DFT results

Calculations on gaseous ZrOI⁻ (singlet, anion of: iodooxozirconium) with r2SCAN-D4//ωB97X-D3(BJ) yield an E(triplet) − E(singlet) of 0.01 eV.
With r2SCAN-D4//ωB97X-D3(BJ), we obtain for gaseous Ru(allyl)2 (name: bis(allyl)ruthenium) (remark: a ground state's spin is unsure) an E(triplet) − E(singlet) of 0.06 eV.
With r2SCAN-D4//ωB97X-D3(BJ), we obtain for gaseous Sb(SiMe3)2⁺ (singlet, cation of: bis(trimethylsilyl)antimony) (remark: a ground state's spin is unsure) an E(triplet) − E(singlet) of -0.10 eV.
With r2SCAN-D4//ωB97X-D3(BJ), we obtain for gaseous Ti(OEt)3⁻ (singlet, anion of: triethoxotitanium) an E(triplet) − E(singlet) of 0.26 eV.
Calculations on gaseous MoCp(OH)2⁺ (singlet, cation of: (cyclopentadienyl)dihydroxomolybdenum) with r2SCAN-D4//ωB97X-D3(BJ) (remark: a ground state's spin is unsure) yield an E(triplet) − E(singlet) of -0.03 eV.
Calculations on gaseous Ir(O2CH)2⁻ (singlet, anion of: bis(formato)iridium) with ωB97M-V//ωB97X-D3(BJ) (remark: a ground state's spin is unsure) yield an E(triplet) − E(singlet) of 0.10 eV.
Calculations on gaseous Cu(OAc)2⁺ (singlet, cation of: bis(acetato)copper) with PBE0-D3(BJ)//ωB97X-D3(BJ) yield an E(triplet) − E(singlet) of 0.77 eV.
Calculations on gaseous ZrCp2Me⁻ (singlet, anion of: bis(cyclopentadienyl)(methyl)zirconium) with ωB97M-V//ωB97X-D3(BJ) (remark: a ground state's spin is unsure) yield an E(triplet) − E(singlet) of 0.04 eV.
With r2SCAN-D4//ωB97X-D3(BJ), we obtain for gaseous Sc(OH)2⁻ (singlet, anion of: dihydroxoscandium) an E(triplet) − E(singlet) of 0.26 eV.
Calculations on gaseous W(CO)(NO)⁻ (singlet, anion of: carbonyl(nitrosyl)tungsten) with PBE0-D3(BJ)//ωB97X-D3(BJ) yield an E(triplet) − E(singlet) of 0.33 eV.
Calculations on gaseous TiHCl2⁺ (singlet, cation of: dichlorohydridotitanium) with ωB97M-V//ωB97X-D3(BJ) (remark: a ground state's spin is unsure) yield an E(triplet) − E(singlet) of 0.05 eV.
Calculations on gaseous WF4 (name: tungsten tetrafluoride) with PBE0-D3(BJ)//ωB97X-D3(BJ) yield an E(triplet) − E(singlet) of 0.41 eV.
With B2GP-PLYP-D3(BJ)//ωB97X-D3(BJ), we obtain for gaseous HfCpBr2⁻ (singlet, anion of: dibromo(cyclopentadienyl)hafnium) (remark: a ground state's spin is unsure) an E(triplet) − E(singlet) of 0.15 eV.
With PBE0-D3(BJ)//ωB97X-D3(BJ), we obtain for gaseous RuMe3⁻ (singlet, anion of: trimethylruthenium) an E(triplet) − E(singlet) of 0.42 eV.
Calculations on gaseous Zr(NMe2)2 (name: bis(dimethylamido)zirconium) with r2SCAN-D4//ωB97X-D3(BJ) (remark: a ground state's spin is unsure) yield an E(triplet) − E(singlet) of -0.03 eV.
With r2SCAN-D4//ωB97X-D3(BJ), we obtain for gaseous WO2Br⁻ (singlet, anion of: bromodioxotungsten) an E(triplet) − E(singlet) of 0.29 eV.
With PBE0-D3(BJ)//ωB97X-D3(BJ), we obtain for gaseous SeOF⁻ (singlet, anion of: fluorooxoselenium) an E(triplet) − E(singlet) of 0.26 eV.
Calculations on gaseous MoO2(OEt)⁻ (singlet, anion of: ethoxodioxomolybdenum) with PBE0-D3(BJ)//ωB97X-D3(BJ) yield an E(triplet) − E(singlet) of 0.12 eV.
Calculations on gaseous Pt(O2CH)⁻ (singlet, rearranged, anion of: (formato)platinum) with PBE0-D3(BJ)//ωB97X-D3(BJ) yield an E(triplet) − E(singlet) of 0.43 eV.
With PBE0-D3(BJ)//ωB97X-D3(BJ), we obtain for gaseous IrOCl2⁺ (singlet, cation of: dichlorooxoiridium) an E(triplet) − E(singlet) of 0.13 eV.
With ωB97M-V//ωB97X-D3(BJ), we obtain for gaseous BCl(PH3) (name: chloro(phosphine)boron) (remark: a ground state's spin is unsure; the neutral has a lower form) an E(triplet) − E(singlet) of 0.52 eV.
Calculations on gaseous HfH2F⁻ (singlet, anion of: fluorodihydridohafnium) with ωB97M-V//ωB97X-D3(BJ) yield an E(triplet) − E(singlet) of 0.32 eV.
With ωB97M-V//ωB97X-D3(BJ), we obtain for gaseous Ta(NtBu)(OH) (name: (tert-butylimido)(hydroxo)tantalum) (remark: spin-contaminated) an E(triplet) − E(singlet) of 0.46 eV.
With ωB97M-V//ωB97X-D3(BJ), we obtain for gaseous Si(SiH3)2 (name: bis(silyl)silicon) an E(triplet) − E(singlet) of 0.57 eV.
Calculations on gaseous Ti(OiPr)3⁻ (singlet, anion of: triisopropoxotitanium) with B2GP-PLYP-D3(BJ)//ωB97X-D3(BJ) yield an E(triplet) − E(singlet) of 0.28 eV.
With r2SCAN-D4//ωB97X-D3(BJ), we obtain for gaseous HfCl⁺ (singlet, cation of: hafnium monochloride) an E(triplet) − E(singlet) of 0.09 eV.
Calculations on gaseous PdF3⁻ (singlet, anion of: palladium trifluoride) with ωB97M-V//ωB97X-D3(BJ) yield an E(triplet) − E(singlet) of 0.30 eV.
With PBE0-D3(BJ)//ωB97X-D3(BJ), we obtain for gaseous IrCl2(NH2) (name: amidodichloroiridium) an E(triplet) − E(singlet) of 0.34 eV.
Calculations on gaseous Y(EtCp) (name: (ethylcyclopentadienyl)yttrium) with r2SCAN-D4//ωB97X-D3(BJ) (remark: a ground state's spin is unsure) yield an E(triplet) − E(singlet) of -0.20 eV.
With ωB97M-V//ωB97X-D3(BJ), we obtain for gaseous RhBr3 (name: rhodium tribromide) (remark: a ground state's spin is unsure) an E(triplet) − E(singlet) of 0.15 eV and an electronic energy difference E(quintet) − E(singlet) of 0.40 eV.
Calculations on gaseous PtF⁻ (singlet, anion of: platinum monofluoride) with B2GP-PLYP-D3(BJ)//ωB97X-D3(BJ) yield an E(triplet) − E(singlet) of 0.40 eV.
With PBE0-D3(BJ)//ωB97X-D3(BJ), we obtain for gaseous PtO(OH)⁺ (singlet, cation of: hydroxooxoplatinum) (remark: the triplet is spin-contaminated, so the true gap may differ much) an E(triplet) − E(singlet) of 0.21 eV.